{"formula": "V2MgSe4 (010)", "sg": "C2/m", "case": "5.1 Å film", "xc": "PBEsol", "density of states within about 0.2 eV of the Fermi level [states/eV per atom]": 0.365, "spin polarisation near the Fermi level [%]": 43.69, "largest spin moment on one atom [μB]": 1.677}
{"formula": "ZnCuPt2", "sg": "I4/mmm", "xc": "LDA (VWN)", "density of states within about 0.2 eV of the Fermi level [states/eV per atom]": 0.366, "mean Fermi velocity [10⁵ m/s]": 7.711}
{"formula": "YMnPdSi2", "sg": "I-4m2", "case": "(100) surface, 4.0 Å film", "xc": "optB88-vdW", "remark": "doubtful", "spin polarisation near the Fermi level [%]": -18.36}
{"formula": "BaH2O7Br2", "sg": "C2/c", "case": "neutral bromine vacancy, 24-atom cell", "xc": "r2SCAN", "mean outward shift of the defect site's first shell of neighbours [Å]": -0.591, "largest shift of a host atom [Å]": 1.650}